Calculated properties

compound; space group; case; functional; remark; result
zircon-type AsO4Y; -; -; HSE06@PBE; -; computed energy band gap 6.01 eV
GeNi3PtSi3; Pm, #6; -; WC; doubtful: it includes the strain energy of another functional's geometry; formation energy per atom -0.53 eV per atom
CsI; Fm-3m; (001) surface, 11.4 Å film; r²SCAN; doubtful: it includes the strain energy of another functional's geometry; E_surf 0.08 J/m2
GaAl3As3Bi; R3m; (11-20) surface, 10.3 Å film; r²SCAN; -; EA 4.23 eV
ordered In0.25Ga0.75Te; P3m1, #156; substitutional Sn impurity at the In site (Sn_In), 1 in every 4 substituted; rev-vdW-DF2; -; N(E) within ~0.4 eV of E_F 0.109 states/eV per atom
CsRbI2; P4/mmm; -; GGA-PBEsol; -; "lattice constant a 6.285 Å; c lattice constant 4.441 Å"
CoFeLa2Si2; P-4m2, #115; substitutional Au impurity at the Co site (Au_Co), 1 in every 4 substituted; SevenNet-l3i5 (machine-learned potential); -; ΔE_sub 0.84 eV
CuPt-ordered InAs0.5Sb0.5; R3m, #160; (11-20) surface, film thickness 6.7 Å; GGA-PBEsol; -; ionization energy 4.75 eV
Al2In4P3Sb3; P3m1, #156; neutral P vacancy (V_P) (site 2 of 3), 36-site supercell, all Δμ = 0 relative to the elemental phases; WC; doubtful: it includes the strain energy of another functional's geometry; formation enthalpy 2.50 eV
ZrN; P63/mmc; (10-10) surface, 8.2 Å film; CHGNet 0.3.0 (machine-learned potential); -; E_surf 0.96 J/m2
ordered Ta0.4Nb0.6N; P-6m2, #187; neutral N vacancy (V_N) (site 3 of 3), 40-site supercell, all Δμ = 0 relative to the elemental phases; GGA-PBE; -; formation enthalpy 4.35 eV
N2OSi2; Cmc21, #36; (010) surface, film thickness 8.3 Å; PBE+D4; -; ionization energy 6.57 eV
Sb2SeTe2; R3m, #160; 2D sheet, 2-layer slab; HSE06@PBE; doubtful; ionization energy 5.33 eV
ordered W0.5Mo0.5N; P63/mmc, #194; -; LDA; -; lowest zone-center optical phonon frequency (negative if imaginary) 83.74 1/cm
AgAuSn2; -; slab model of the (10-10) surface, roughly 7 Å in thickness, outermost Sn sites occupied by Pb; PBE+D3; -; work function 3.81 eV
MgO5Zr2; Cmcm, #63; -; PW91; -; computed minimum direct band gap 4.484 eV